Calculated properties

We ran HSE06 on an O vacancy with added NH near the interface of SiO2 on the polar faces of 4H-SiC (0.9 Å into the amorphous SiO2 from interface 1, the Si face (0001) of 4H-SiC against SiO2) (remark: one site in one model) and found that its total spin moment in charge state 0 is 0.00 μB.